Calculated properties

hexagonal Co2Ge (space group P63/mmc) by r²SCAN+rVV10 => mean atomic volume 11.1 Å³/atom
Ga3PSb2 (space group P3m1), +4.5% shear strain between [0001] and [11-20] by r2SCAN => minimum optical phonon frequency ω<sub>min</sub> at the Γ point (imaginary modes negative) 43.32 cm-1
Bi2Te2SeS (space group P-1), on the lattice of Sb2Te2SeS by PBEsol => minimum optical phonon frequency ω<sub>min</sub> at the Γ point (imaginary modes negative) 29.27 cm-1
Cs<sub>2</sub>Li<sub>2</sub>MgZnS<sub>4</sub> (space group #21) by HSE06 => mean separation ⟨d⟩ between zinc and its 4 closest neighbors 2.402 Å
tetragonal ordered Ba0.5Ca0.5InAlTe4 (space group No. 89) by rSCAN => mean atomic volume 36.0 Å³/atom
TiTa<sub>2</sub>W<sub>3</sub> (space group #10) by EAM (force field) => bulk elastic modulus 220 GPa
MgAuZn (space group #74) by PBEsol => bulk elastic modulus 102 GPa
LiNaAl<sub>2</sub>S<sub>4</sub> (space group #82) by optB86b-vdW => ΔE<sub>f</sub> -1.38 eV atom⁻¹
Hf2Sb (space group I4/mmm) by r2SCAN => mean atomic volume 21.7 Å³/atom
SrMgS<sub>4</sub> (space group #23) by HSE06 => theoretical lowest direct bandgap 3.382 eV
ZnTaVO6 (space group P1) by PBEsol => ΔE<sub>f</sub> -2.31 eV atom⁻¹
ordered AlSe<sub>0.5</sub>S<sub>0.5</sub> (space group #160) by rev-vdW-DF2 => c<sub>13</sub> 9.84 GPa, c<sub>33</sub> 36.04 GPa, c<sub>44</sub> 9.16 GPa, Poisson's ratio (Voigt–Reuss–Hill average) 0.247